First-principles data

compound; symmetry; case; method; result; experimental value
monoclinic Lu4TaNb3O16; P2, monoclinic; -; r2SCAN+rVV10; total magnetic moment per atom 0.00 Bohr magnetons per atom; -
monoclinic K2ReI6; P2_1/c, monoclinic; -; r2SCAN+rVV10; bulk modulus 14 GPa; -
hexagonal MoN; P-6m2, hexagonal; -; r²SCAN; ΔH_f -0.43 eV per atom; MoN (phase not stated): formation enthalpy -17 kcal/mol
orthorhombic LiNdO2; Pmmn, orthorhombic; -; r²SCAN; mean atomic volume 12.5 Å3/atom; -
tetragonal Ta3OsC; P4/nmm, tetragonal; -; r²SCAN; "density ρ 17.09 g cm⁻³; energy of cohesion 8.41 eV per atom; DOS(E_F) 0.33 per eV per atom"; -
tetragonal NaCuNiF6; P4_2nm, tetragonal; -; r2SCAN+U; mean atomic volume 11.5 Å3/atom; -
triclinic W3MoO8; P1, triclinic; non-spin-polarized; r²SCAN; ΔH_f -2.07 eV per atom; -
CaNiIn2; Cmcm; -; r²SCAN; mean atomic volume 21.3 Å3/atom; -